DFT results

barium zirconium titanium oxide Ba2ZrTiO6 [Fm-3m], wavelength: 589 / HSE06 with independent particles, at 589 nm / refractive index at 589 nm, if that lies below the direct gap, on HSE06's bands: 2.16 / birefringence at 589 nm, if that lies below the direct gap, on HSE06's bands: 0.000
scandium zinc germanide ScZn2Ge3 [P3m1] / r2SCAN / density: 5.70 g/cm³ / energy above competing phases: 32 meV/atom / cohesive energy: 3.39 eV/atom / states at Fermi level: 0.16 per eV per atom
Ti2MnIr [P4/mmm] / r²SCAN+DMFT at 600 K with a fixed double counting / magnetic ions' share of the states at the poorer edge of the gap by DMFT, taken as 0 if there is no gap or a wide band sets it: 0.00 %
calcium manganese oxide CaMn3O4 [I-42m] / r2SCAN / volume: 13.8 Å³/atom
nickel scandium selenide NiSc2Se5 [P-3] / r²SCAN+rVV10 / density: 5.07 g/cm³ / energy above competing phases: 88 meV/atom / cohesive energy: 4.63 eV/atom / states at Fermi level: 0.19 per eV per atom
copper zinc sulfide Cu2Zn3S4 [P21] / r²SCAN+rVV10 / magnetic moment: 0.00 μB/atom
Ti-Ta-Cr compound TiTaCr [C2] / r2SCAN / density: 10.09 g/cm³ / energy above competing phases: 57 meV/atom / cohesive energy: 5.32 eV/atom / states at Fermi level: 0.61 per eV per atom
Mg-V-Be compound MgVBe2 [P3m1] / r2SCAN / magnetic moment: 0.29 μB/atom